a free-standing (001) film of 6 cation layers cut from antipolar orthorhombic (Pbca) ZrO2 (indexed on a 10.1 × 5.3 × 5.1 Å cell, bare, doped with 2 La for Zr and 1 O vacancy per 53 Å² cell, dopants in the outermost cation layer) was studied in r2SCAN+rVV10 (remark: not checked against measurements), where its reaction energy for La doping that consumes hexagonal La2O3 and yields monoclinic ZrO2 equals -0.828 eV per La and its E_vac offset change vs. undoped film (dopant-side face − far face) equals -1.25 eV.